## BeCdGe2P4 [I-4, no. 82]
derived from HSE06, and from the study of doping limits (r²SCAN, against HSE06's band edges) results
energy difference between the n-type and p-type doping limits: 1.30 eV

## ordered Mg0.75Hg0.25Te [I-42m, no. 121]
derived from HSE06, and from the study of doping limits (r²SCAN, against HSE06's band edges) results
energy difference between the n-type and p-type doping limits: 1.73 eV

## orthorhombic MgSiN2
derived from HSE06, and from the study of doping limits (r²SCAN+rVV10, against HSE06's band edges) results
energy difference between the n-type and p-type doping limits: 4.13 eV

## LaP5 (lanthanum phosphide) [P2_1/m, no. 11]
derived from HSE06, and from the study of doping limits (r²SCAN, against HSE06's band edges) results
energy difference between the n-type and p-type doping limits: 2.05 eV

## RhTaO4 (rhodium tantalum oxide) [I4_1md, no. 109]
derived from HSE06, and from the study of doping limits (r²SCAN, against HSE06's band edges) results
energy difference between the n-type and p-type doping limits: 0.95 eV

## CuGa3As2Te2 [P-4m2, no. 115]
derived from HSE06, and from the study of doping limits (r²SCAN, against HSE06's band edges) results
energy difference between the n-type and p-type doping limits: 0.98 eV

## MgZnSn2As4 [I-4]
derived from HSE06, and from the study of doping limits (r²SCAN+rVV10, against HSE06's band edges) results
energy difference between the n-type and p-type doping limits: 1.00 eV

## Cu2HgGeTeSe3 [Cm]
derived from HSE06, and from the study of doping limits (r²SCAN+rVV10, against HSE06's band edges) results
energy difference between the n-type and p-type doping limits: 0.54 eV